First-principles data

With optB88-vdW//rev-vdW-DF2, we obtain for *Al(CH<sub>3</sub>CH(CH<sub>2</sub>)CH<sub>3</sub>)2F → *Al(CH<sub>3</sub>CH(CH<sub>2</sub>)CH<sub>3</sub>)2 + *F on NiAl(110) (Al/Ni termination) (remark: this method puts whole depositions too far uphill) a reaction energy (each species adsorbed separately) of 0.64 eV.
With LAK on r²SCAN geometries, we obtain for an In atom (bonded to 6 O; 3.19 Å from the defect) at an O vacancy (charge 0; the missing O was bonded to 1 In and 3 Zn; nearest metals In at 1.6 Å, Zn at 1.8 Å, Zn at 2.2 Å, Zn at 2.6 Å and In at 3.2 Å) in InGaZnO<sub>4</sub> in the amorphous phase (remark: such values missed their lab check, which had only other elements; a learned potential made the glass) a quadrupole coupling C_Q of ¹¹⁵In of -197 MHz.
With rev-vdW-DF2, we obtain for SiH<sub>2</sub>OC(CF<sub>3</sub>)(CHC(CF<sub>3</sub>)(O)) on Ir(111) (remark: a pose with a barely broken bond is lower; some starts fell apart, so it may be short-lived) a net Bader charge on the adsorbate of -0.14 e, a work function change on adsorption (one adsorbate per 1.61 nm²) of 0.18 eV and a highest harmonic wavenumber of the adsorbate of 3009 cm-1.
Calculations on the aqueous oxidation of the Ge-Ge bond of GeH(GeH3)(SiH3)-GeH3 (a cluster model of SiGe) by H2O2 (3 further explicit waters, etchant at 1 mol/L, one-step oxidation) with ωB97M-V/SMD//B3LYP-D4 (remark: this method missed its lab check; probably too high, as this functional overestimates saddles with a long O-O bond) yield an electronic energy of the transition state relative to the separated reactants (2 Ge-O bonds form, Ge-Ge breaks, O-O breaks and H transfer) of 131.3 kJ/mol.
With r²SCAN + T-matrix and Boltzmann transport, we obtain for Zr on Al's site in wurtzite AlN (P63mc) (charge +1, no free-carrier scattering, 1e20 defects/cm³) (remark: this method missed its lab check on dopants that give free carriers; the defect's scattering is probably a little low) a mean phonon-defect scattering rate (2 THz) of 1.7 ns⁻¹, a mean phonon-defect scattering rate (3 THz) of 20 ns⁻¹, a mean phonon-defect scattering rate (4 THz) of 230 ns⁻¹, a mean phonon-defect scattering rate (6 THz) of 140 ns⁻¹, a mean phonon-defect scattering rate (8 THz) of 82 ns⁻¹ and a mean phonon-defect scattering rate (12 THz) of 63 ns⁻¹.
Calculations on the La adatom on Al/La-terminated C15 Al2La(111) (outermost atoms shifted to the lowest-energy configuration found without enlarging the as-cut cell) with RPBE (remark: the same calculation in r2SCAN missed its lab check on pure metals' adatoms) yield a migration barrier of 1.07 eV.
Calculations on the N<sub>O</sub>–V<sub>La</sub> pair in hexagonal lanthanum sesquioxide (charge +1, spin 1/2, on the O site with 4 La at a mean 2.39 Å, about C1 symmetry, nucleus: La with 7 O at 2.30 to 2.78 Å, 3.73 Å from the atom with the most spin) with PBEsol on HSE06 geometries yield a net spin on the atom (in its Voronoi cell) of 0.010 electrons.
With harmonic transition-state theory on RPBE//rev-vdW-DF2, we obtain for splitting of CCHCO* into co-products CHC* and CO* on the (0001) face of cobalt a log10 of the forward rate constant in s⁻¹ (200 °C) of 9.1, a log10 of the forward rate constant in s⁻¹ (300 °C) of 9.9, a log10 of the forward rate constant in s⁻¹ (400 °C) of 10.5 and a log10 of the backward rate constant in s⁻¹ (300 °C, per site at unit coverages) of 0.6.
With HISS, we obtain for amorphous indium gallium zinc oxide (In:Ga:Zn = 1:3:6 in atomic ratio) with interstitial hydrogen (N = 154 atoms, sample 4, E<sub>F</sub> − E<sub>CBM</sub> = 0, with respect to ½H<sub>2</sub>) (remark: a learned potential made the glass; not checked against measurements) a formation energy at the most stable site (charge +1) of -0.58 eV and a formation energy at the most stable site (charge -1, counting only the hydride at -1) of -0.99 eV.
With r²SCAN+rVV10, we obtain for the reaction O-H* + Ru(EtCp)2 → O-Ru(EtCp)* + EtCpH (Ru(EtCp)2 = bis(ethylcyclopentadienyl)ruthenium) at a full inhibitor layer of ethanol (bound by EtOH + OH* → C2H5O* + H2O; 5.9 per nm²), less one molecule per cell, on a-HfO<sub>2</sub> with a surface OH coverage of 6.7 per nm² (1.19 nm² supercell) (remark: an unconfirmed saddle; one patch of a glass that a learned potential made) a Bader charge of the reacting O atom at the transition state of -1.32 e, a Bader charge of the reacting H atom at the transition state of 0.11 e, a Bader charge of the reacting Ru atom at the transition state of 0.77 e and a Bader charge of the reacting C atom at the transition state of -0.02 e.
With RPBE//rev-vdW-DF2, we obtain for the formation of NH<sub>2</sub>* and H* from NH<sub>3</sub>* on the Ru(0001) slab with EtCp preadsorbed at a surface density of 1.9 nm⁻² (surface cell area 1.59 nm²) an activation barrier from the adsorbed reactant of 1.21 eV, a reverse activation barrier from the separately adsorbed products of 1.37 eV and an energy of the transition state relative to the gas-phase reactant of 1.05 eV.
With r²SCAN+rVV10, we obtain for a lone silver (Ag) atom on free-standing monolayer hexagonal BN with a single B vacancy whose 3 surrounding atoms are O-substituted (at its final position after adsorption) (remark: this method missed its lab check) a distance from the sheet's mid-plane of 2.28 Å.
With RPBE ΔSCF on r²SCAN+rVV10 geometries, we obtain for a surface Mo atom (bonded to 2 O and 10 Mo, and to Cl of the adsorbate; 1.1 Å below the adsorbate-free surface's top heavy atom; one of 2 alike) beside reacted Cl2 (split into 2 × Cl (on Mo)) on half-monolayer (2×1) phase of O in triply coordinated sites on Mo(110) (adsorbate coverage of 0.89 per nm²) (remark: other products may be lower) a core-level Mo 3d5/2 binding energy (from the Fermi level, calibrated to one measured line) of 228.30 eV and a core-level Mo 3d5/2 binding-energy shift (relative to the substrate's own line) of 0.40 eV.
With scalar-relativistic r²SCAN, we obtain for an isolated pair of neutral Cs and Hf atoms (lowest electronic state found, classical scattering by the repulsive part of the potential, Cs striking Hf at rest, by laboratory energy) (remark: not checked against measurements) a nuclear stopping cross section (at 174 eV) of 510 eV Å², a nuclear stopping cross section (at 523 eV) of 965 eV Å², a nuclear stopping cross section (at 1745 eV) of 1810 eV Å² and a nuclear stopping cross section (at 5234 eV) of 3050 eV Å².
With ωB97M-V//PBE0-D3(BJ), we obtain for the gas-phase reaction Sn(dmap)2 + H2O → Sn(OH)(dmap) + Hdmap (dmap: 1-dimethylamino-2-propoxo) (remark: not checked against measurements) a reaction enthalpy at 298 K of 46.1 kJ/mol, a Gibbs energy of reaction at 298 K and 1 bar of 28 kJ/mol, a Gibbs energy of reaction at 500 K and 1 bar of 15 kJ/mol and a Gibbs energy of reaction at 700 K and 1 bar of 1 kJ/mol.
Calculations on the gas-phase reaction Mo(NEtMe)4 → Mo(NEtMe)3 + NEtMe with r²SCAN-D4//PBE0-D3(BJ) (remark: not checked against measurements) yield a bond dissociation enthalpy at 298 K of 254.6 kJ/mol.
Calculations on MgZn2-type KAu<sub>2</sub> (r2SCAN-relaxed structure) with r²SCAN with spin–orbit coupling + Boltzmann transport with a constant mean free path (remark: not checked against measurements) yield a transverse orbital magnetoresistance Δρ/ρ (averaged over three axes, with field times mean free path at 100 T nm) of 0.83 %, a transverse orbital magnetoresistance Δρ/ρ (averaged over three axes, with field times mean free path at 1000 T nm) of 31 %, a longitudinal orbital magnetoresistance Δρ/ρ (averaged over three axes, with field times mean free path at 100 T nm) of 0.22 % and a longitudinal orbital magnetoresistance Δρ/ρ (averaged over three axes, with field times mean free path at 1000 T nm) of 6.6 %.
With optB88-vdW//rev-vdW-DF2, we obtain for SiCl adlayer on Si-terminated MnP-type RhSi(011) (b < a < c) (surface cell area 1.58 nm²) (remark: not checked against measurements) a mean formation energy per adsorbate (0.6 per nm², against SiH4(g), HCl(g) and H2(g)) of -1.52 eV, a mean formation energy per adsorbate (2.5 per nm², against SiH4(g), HCl(g) and H2(g)) of -1.81 eV, a mean formation energy per adsorbate (5.1 per nm², against SiH4(g), HCl(g) and H2(g)) of -1.79 eV, a mean formation energy per adsorbate (6.3 per nm², against SiH4(g), HCl(g) and H2(g)) of -1.65 eV, a mean formation energy per adsorbate (7.6 per nm², against SiH4(g), HCl(g) and H2(g)) of -1.58 eV and a mean formation energy per adsorbate (10.1 per nm², against SiH4(g), HCl(g) and H2(g)) of -1.25 eV.
With LDA on r²SCAN+rVV10 geometries, we obtain for the 180° polarization domain wall on (31-40) in wurtzite-structure ZnO (an IDB* broken by a kink at every 3.5 cells, which steps forward by shifting these kinks along, with both directions across the polar axis strained by -1%) (remark: not checked against measurements) a wall energy of 223.5 mJ/m² and a barrier for the whole wall to move one step of 81.8 mJ/m².
Calculations on La-substituted m-phase HfO<sub>2</sub> (P21/c) with a La cation fraction of 6.25% and a compensating O-vacancy fraction of 1.56% (polar-phase (111) in-plane lattice, ε<sub>∥</sub> = +1%, this phase in its lowest-energy epitaxial orientation, single quasirandom Hf<sub>30</sub>La<sub>2</sub>O<sub>63</sub> supercell) with r2SCAN (remark: not checked against measurements) yield a mean static permittivity (at fixed strain) of 19.4, a static permittivity normal to the film (at fixed strain, with its long axis at about 55° to the film's normal, its twofold axis at about 55° to the film's normal and the normal within its obtuse angle) of 20.7, a mean optical permittivity of 4.69, a lowest principal static permittivity (at fixed strain) of 16.7, a middle principal static permittivity (at fixed strain) of 20.2 and a highest principal static permittivity (at fixed strain) of 21.3.
Calculations on (110)-oriented IrAl with Al(N(CH<sub>3</sub>)<sub>2</sub>)2Cl adsorbed on its Al/Ir-terminated surface with rev-vdW-DF2 yield a zero-point energy change on adsorption of 0.06 eV, a net Bader charge on the adsorbate of -0.25 e, a work function change on adsorption (one adsorbate per 1.02 nm²) of -0.48 eV and a highest harmonic wavenumber of the adsorbate of 3003 cm-1.
Calculations on planar-constrained hexagonal h-GaN with 16.7% of the cations replaced by Sc (fully relaxed, single Ga<sub>40</sub>Sc<sub>8</sub>N<sub>48</sub> SQS) with r²SCAN+rVV10 yield a mean Bader charge of Ga of 1.69 e, a mean Bader charge of Sc of 1.90 e and a mean Bader charge of N of -1.73 e.
Calculations on an isolated pair of neutral Si and Ag atoms (lowest electronic state found) with scalar-relativistic r²SCAN yield a highest occupied orbital energy (1.8 Å apart) of -4.59 eV, a highest occupied orbital energy (2 Å apart) of -4.56 eV and a highest occupied orbital energy (2.2 Å apart) of -4.57 eV.
With LC-ωPBE-D3(BJ)/SMD//B3LYP-D4, we obtain for the aqueous cleavage of the Nb-N bond of NbO(OH)2-NHNbO(OH)2 (a cluster model of the oxidised surface of a nitride of Nb) by F⁻ (3 further explicit waters, etchant at 1 mol/L, a path on which the metal first binds the new group) (remark: this method missed its lab check; includes the metal's uptake of water; the metal may hold too few waters; forms with a further bridge, which can be much lower, were left out) a Gibbs energy of the reactant complex relative to the separated reactants (25 °C) of -49.5 kJ/mol, a Gibbs energy of the first transition state relative to the separated reactants (Nb-F forms, 25 °C) of -42.3 kJ/mol, a Gibbs energy of the intermediate relative to the separated reactants (with the bond whole and a new group other than water on the metal, 25 °C) of -94.7 kJ/mol and a Gibbs energy of the product complex relative to the separated reactants (25 °C) of -128.0 kJ/mol.